We ran optB88-vdW on Ca2SiS4 (P2_1/m) and found that its formation energy per atom is -1.8 eV atom⁻¹.
When langasite-type Sr3Al3Si2NbO14 is calculated with optB88-vdW (remark: doubtful: it includes the strain energy of another functional's geometry), the formation energy per atom is -3.4 eV atom⁻¹.
We ran AM05 on Pt6GeSi2 (Cmcm) (remark: doubtful: it includes the strain energy of another functional's geometry) and found that its formation energy per atom is -0.6 eV atom⁻¹.
When ordered MgS0.5Te0.5 (Pmc2_1) is calculated with LDA, the formation energy per atom is -1.2 eV atom⁻¹.
We ran rev-vdW-DF2 on Mo2SSe3 (P21/m) and found that its formation energy per atom is -0.8 eV atom⁻¹.
We ran PBEsol on CrHf2NbN4 (C2/m) and found that its formation energy per atom is -1.4 eV atom⁻¹.
We ran SevenNet-0 (machine-learned potential) on CsNa2Sb (R3m) and found that its formation energy per atom is -0.4 eV atom⁻¹.
We ran vdW-DF-cx on Hf2Rh6C (Fm-3m) (remark: doubtful: it includes the strain energy of another functional's geometry) and found that its formation energy per atom is -0.7 eV atom⁻¹.
We ran rVV10 on Te4As3PO2 (Cm) and found that its formation energy per atom is -0.3 eV atom⁻¹.
When PtPdGeSi (Pm) is calculated with SevenNet-l3i5 (machine-learned potential), the formation energy per atom is -0.6 eV atom⁻¹.
When Cu3Sn4 (P-3m1) is calculated with PET-OMat-S (machine-learned potential), the formation energy per atom is 0.0 eV atom⁻¹.
We ran LDA on Ti2MoPt (P4/mmm) and found that its formation energy per atom is -0.6 eV atom⁻¹.
We ran WC on CaBi2Ta2O9 (I4/mmm) (remark: doubtful: it includes the strain energy of another functional's geometry) and found that its formation energy per atom is -2.4 eV atom⁻¹.
When BaPdSn2 (Cmcm) is calculated with r2SCAN+SOC, the formation energy per atom is -0.8 eV atom⁻¹.
When Ag2NiGeSe4 (I-4) (FM ordering) is calculated with PBEsol, the formation energy per atom is -0.1 eV atom⁻¹.
When Al7P2As3Sb2 (R3m) is calculated with MS0 (remark: doubtful: it includes the strain energy of another functional's geometry), the formation energy per atom is -0.5 eV atom⁻¹.